At the r2SCAN+rVV10 level, the (010) surface of CuTiF6 in P-1 shows a surface energy of 0.32 J/m2.

At the HSE06 level, ZnGaAsS in R3m, No. 160 shows a V/N of 21.6 Å³/atom.

At the r2SCAN level, Pd8Zn2P in C2/m, No. 12 shows a V/N of 14.8 Å³/atom.

At the r2SCAN level, the Ru16AgSi15(331) surface in Fm-3m, No. 225 shows a surface energy of 2.00 J/m2.

At the PBEsol level, YHf3N4 in R-3m, No. 166 shows a net magnetic moment μ of 0.00 Bohr magnetons per atom.

At the r2SCAN level, the marcasite-type ruthenium diarsenide(101) surface in Pnnm, No. 58 shows a surface energy of 1.39 J/m2.

At the r2SCAN level, a neutral Fe vacancy defect in NbFeSi2 in Pbam, No. 55 shows a change in net magnetic moment per vacancy of 1.66 μB.

According to r2SCAN+rVV10, AlI3Cl6 in C2/c, No. 15 has a K_0 of 11 GPa.

According to r2SCAN+rVV10, the SbAsSe3(101) surface in Pnma, No. 62 has a surface energy of 0.23 J/m2.

At the r2SCAN level, MnCo2Ga3 in P4/mmm, No. 123 shows a volumetric mass density of 8.52 g/cm³, an energy relative to competing phases of 51 meV atom⁻¹, an E_coh per atom of 3.71 eV/atom and an electronic DOS g(E_F) of 0.45 per eV per atom.

According to r2SCAN, a neutral Al vacancy defect in CaPtAl3 in I4mm, No. 107 (Al-rich regime) has a ΔE_f of 1.58 eV.

At the GW (G0W0 from r2SCAN) level, Zn2TeS in I-42d, No. 122 (start: r²SCAN) shows a calculated band gap E_g of 2.88 eV. As measured, ZnS0.5Te0.5 (alloy) has a band gap of 2.36 eV.